First-principles data

With r²SCAN, we obtain for the (210) surface of FeB-type HfB in Pnma a surface energy γ of 2.64 J m-2. With a fit to the RPA's screening (on r2SCAN's bands), we obtain for Ge5Si3S16 in P1, #1 a screening parameter of 1.22 Å⁻¹. With strained cells' stresses (r2SCAN+rVV10), we obtain for Cd7MgTe16 in P-1, #2 a longitudinal elastic constant cl (input to AMSET) of 71 GPa. With r²SCAN, we obtain for Cr2FeTe4(40-1) surface in C2/m, #12 a WF of 4.54 eV. Calculations on zinc-blende AlAs in F-43m with r2SCAN, quasi-harmonic to first order yield a r²SCAN orientation-averaged coefficient of linear thermal expansion at 300 K of 4.5 10⁻⁶/K, an average linear thermal expansion coefficient from 300 to 1000 K calculated with r2SCAN of 5.3 10⁻⁶/K, a r2SCAN-calculated mean Grüneisen constant at 300 K of 0.63 and an isochoric temperature derivative of pressure at 300 K from r2SCAN of 1.01 MPa/K. As measured, it has a linear thermal expansion coefficient of 5.2 10⁻⁶/K (300 K) and a Grüneisen parameter of 0.66 (high-temperature value, thermal expansion). With DD-r2SCANH with spin-orbit coupling, we obtain for ZnBe3Se4 in P63mc a computed E_gap of 4.11 eV. With r2SCAN+rVV10, we obtain for B1 neodymium monotelluride a formation energy from the elements of -1.69 eV/atom. When it is measured, the formation enthalpy is -72 kcal/mol (298 K). Calculations on B2O3NH3 in P1, #1 with HSE yield a computed smallest direct gap of 7.17 eV. Calculations on Ga3Er in Pm-3m, #221 with isotropic Eliashberg theory in r2SCAN yield an isotropic Eliashberg Tc of 3.2 K. With Meep, on r2SCAN with the gap of HSE06, we obtain for BiIr3TiHf2Sb2 in I-4m2, #119 a wire grid polarizer contrast ratio at 365 nm of 53.6 dB and a 365 nm transmittance as a wire-grid polarizer of 57 %. Calculations on WSnBa2O6 in R-3, #148 with HSE06 with spin-orbit coupling where it matters, at 300 K yield a m*_DOS,h (HSE06) of 0.88 m_0. With r2SCAN+rVV10, we obtain for Pd3As2Se8 in P-3m1, #164 a crystallographic density Dx of 5.30 g/cm3, an energy above the lowest-energy combination of other phases of 111 meV per atom and a cohesive energy of 3.32 eV/atom.